Calculated properties

| Formula | Symmetry | System | Functional | Remark | Result | expt. |
|---|---|---|---|---|---|---|
| YCrGe3 | P63/mmc | spins alternating (0001) planes | DFT-PBEsol | - | density of states within about 0.2 eV of the Fermi energy 0.649 states/eV per atom; largest atomic spin magnetic moment 1.225 Bohr magnetons; energy difference ΔE relative to the ferromagnetically initialised solution 103.6 meV per Cr atom | - |
| cubic Laves phase TaCo₂ | - | - | DFT (LDA) | doubtful: the average over energy may be far from the value at the Fermi level itself, and can even change the other way | density of states within about 0.2 eV of the Fermi energy 1.587 states/eV per atom; spin polarisation of the electronic states near the Fermi level -6.59 % | - |
| PdNi3Si2 | P-3m1 | - | DFT-PBE | - | density of states within about 0.2 eV of the Fermi energy 0.555 states/eV per atom | - |
| cubic PtCdSi | F4̄3m, no. 216 | - | optB88-vdW | - | density of states within about 0.2 eV of the Fermi energy 0.431 states/eV per atom; mean magnitude of the group velocity on the Fermi surface 9.351 10⁵ m/s | - |
| Cu | - | - | DFT-PBE | - | density of states within about 0.2 eV of the Fermi energy 0.300 states/eV per atom; mean magnitude of the group velocity on the Fermi surface 10.89 10⁵ m/s | - |
| tetragonal MoRu | P4/mmm, no. 123 | - | DFT-PBE | - | density of states within about 0.2 eV of the Fermi energy 1.087 states/eV per atom; mean magnitude of the group velocity on the Fermi surface 5.875 10⁵ m/s | - |
| IrCo3 | P-6m2 | -2% biaxial strain in the (0001) plane | DFT-PBEsol | - | density of states within about 0.2 eV of the Fermi energy 1.197 states/eV per atom; mean magnitude of the group velocity on the Fermi surface 2.729 10⁵ m/s; spin polarisation of the electronic states near the Fermi level -3.90 %; largest atomic spin magnetic moment 1.642 Bohr magnetons; energy relative to the unstrained structure 18.45 meV/atom; mean in-plane stress σ∥ (positive = tensile) -13.21 GPa | - |
| orthorhombic Ag₃Cu₃Sn₂ | Pmm2, no. 25 | - | RPBE | - | density of states within about 0.2 eV of the Fermi energy 0.254 states/eV per atom | - |
| tetragonal LaNiSi | I4₁md, no. 109 | -4.5% biaxial strain in the (001) plane | DFT-PBEsol | - | density of states within about 0.2 eV of the Fermi energy 0.807 states/eV per atom; energy relative to the unstrained structure 36.98 meV/atom; mean in-plane stress σ∥ (positive = tensile) -5.938 GPa | - |
| HgGeSb2 | R3m | - | DFT-PBEsol | - | density of states within about 0.2 eV of the Fermi energy 0.327 states/eV per atom | - |
| trigonal TaCrTiC | P3̄m1, no. 164 | at 15 GPa | AM05 | - | density of states within about 0.2 eV of the Fermi energy 0.958 states/eV per atom | - |
| hexagonal Ta₂VN₃ | P6̄, no. 174 | -0.75% biaxial strain in the (0001) plane | DFT-PBEsol | doubtful | density of states within about 0.2 eV of the Fermi energy 0.184 states/eV per atom | - |
| hexagonal Zr₆BiSb | P6̄m2, no. 187 | - | DFT (LDA) | - | density of states within about 0.2 eV of the Fermi energy 1.208 states/eV per atom | - |
| delta-TiH₂ | - | - | DFT (LDA) | - | density of states within about 0.2 eV of the Fermi energy 0.583 states/eV per atom; mean magnitude of the group velocity on the Fermi surface 1.911 10⁵ m/s | - |
| tetragonal GeGa₂Se₂Te₂ | I4̄m2, no. 119 | on the lattice of GeSc2Se2Te2 | DFT-r2SCAN | - | density of states within about 0.2 eV of the Fermi energy 0.426 states/eV per atom | - |
| trigonal Ge₂Ga₂Te₅ | P3̄m1, no. 164 | +3% biaxial strain in the (0001) plane | DFT-PBEsol | doubtful | density of states within about 0.2 eV of the Fermi energy 0.406 states/eV per atom | - |
| tetragonal NiHgGe₄ | P4/mmm, no. 123 | at 6 GPa | DFT (LDA) | - | density of states within about 0.2 eV of the Fermi energy 0.522 states/eV per atom | - |
| monoclinic Rb₄Sb₃Br₃ | Cm, no. 8 | on the lattice of K4Sb3Br3 | DFT-PBE | - | density of states within about 0.2 eV of the Fermi energy 0.447 states/eV per atom | - |
| orthorhombic Y₂Re₄SiGeC₂ | Amm2, no. 38 | +2.4% biaxial strain in the (001) plane | DFT-PBEsol | - | density of states within about 0.2 eV of the Fermi energy 0.525 states/eV per atom | - |
| hexagonal Pd₂Si | P6₃/mmc, no. 194 | at 6 GPa | AM05 | - | density of states within about 0.2 eV of the Fermi energy 0.432 states/eV per atom | - |
| B2 AlRu | Pm3̄m, no. 221 | - | r²SCAN+SOC | - | density of states within about 0.2 eV of the Fermi energy 0.748 states/eV per atom; mean magnitude of the group velocity on the Fermi surface 5.724 10⁵ m/s | - |
| 1T-NbTe2 | P-3m1 | - | DFT (LDA) | - | density of states within about 0.2 eV of the Fermi energy 0.634 states/eV per atom; mean magnitude of the group velocity on the Fermi surface 4.692 10⁵ m/s | - |
| rhombohedral Os₂MgZn₄Ga | R3̄m, no. 166 | - | DFT-PBEsol | - | density of states within about 0.2 eV of the Fermi energy 0.400 states/eV per atom | - |
| HfTaSe₄ | - | free-standing 2D crystal | DFT-PBE | - | density of states within about 0.2 eV of the Fermi energy 0.358 states/eV per atom | - |
| NiCu3Al | R3m | - | DFT-PBE | - | density of states within about 0.2 eV of the Fermi energy 0.535 states/eV per atom; spin polarisation of the electronic states near the Fermi level -18.71 %; largest atomic spin magnetic moment 0.259 Bohr magnetons; ħω_p (directional average) 5.751 eV; intraband plasma frequency ωp (E ∥ ab) 5.944 eV; Drude plasma energy ħω_p along the c axis 5.343 eV | - |
| monoclinic AlAg | C2/m, no. 12 | - | DFT-r2SCAN | - | density of states within about 0.2 eV of the Fermi energy 0.210 states/eV per atom | - |
| siderite (FeCO3) | R-3c | +3% uniaxial strain along [1-100] | DFT-PBEsol | - | density of states within about 0.2 eV of the Fermi energy 0.908 states/eV per atom; spin polarisation of the electronic states near the Fermi level -100 %; largest atomic spin magnetic moment 3.382 Bohr magnetons; energy relative to the unstrained structure 3.033 meV/atom; tension-positive uniaxial stress 3.805 GPa | unstrained FeCO3 (calcite type, R-3c): ordered moment = 5 μB (for Fe, neutron diffraction) |
| hexagonal MoSiC₂ | P6₃mc, no. 186 | -2% biaxial strain in the (0001) plane | DFT (LDA) | - | density of states within about 0.2 eV of the Fermi energy 0.415 states/eV per atom | - |
| LaBiFe2O6 | R3 | +1.6% biaxial strain in the (0001) plane, other dimensions held | DFT-PBEsol | - | density of states within about 0.2 eV of the Fermi energy 0.456 states/eV per atom; spin polarisation of the electronic states near the Fermi level -99.69 %; largest atomic spin magnetic moment 3.302 Bohr magnetons | - |
| tetragonal GaAl₂ | I4/mmm, no. 139 | -0.8% uniaxial strain along [100] | DFT-PBE | doubtful: the k-mesh, or the interpolation on it, may be too coarse | density of states within about 0.2 eV of the Fermi energy 0.341 states/eV per atom; mean magnitude of the group velocity on the Fermi surface 13.31 10⁵ m/s | - |
| V2H | C2/m | +1% biaxial strain in the (001) plane | DFT-PBEsol | - | density of states within about 0.2 eV of the Fermi energy 0.692 states/eV per atom; mean magnitude of the group velocity on the Fermi surface 3.504 10⁵ m/s; energy relative to the unstrained structure 1.624 meV/atom; mean in-plane stress σ∥ (positive = tensile) 2.870 GPa | - |
| tetragonal TaWCo₆ | P4/mmm, no. 123 | -2.4% uniaxial strain along [110] | DFT-PBE | - | density of states within about 0.2 eV of the Fermi energy 0.911 states/eV per atom; spin polarisation of the electronic states near the Fermi level 9.24 %; largest atomic spin magnetic moment 0.198 Bohr magnetons; energy relative to the unstrained structure 9.032 meV/atom; tension-positive uniaxial stress -10.33 GPa | - |